DFT results

NiAuSn<sub>6</sub> (1 1 0) surface [C2/m], 9.9 Å film
functional: HSEsol
density of states within about 0.2 eV of the Fermi level: 0.422 states/eV per atom

Mn<sub>3</sub>Ga<sub>2</sub>Al<sub>2</sub> (1 0 0) surface [C2/m], 8.1 Å film
functional: PBEsol
density of states within about 0.2 eV of the Fermi level: 0.651 states/eV per atom
spin polarisation near the Fermi level: -1.10 %
largest spin moment on one atom: 3.067 μB